DFT results

We ran PBEsol on the Nb(V) defect in ZrVAg (space group P4/nmm) (1 in 8) and found that its energy of substitution is 0.15 eV.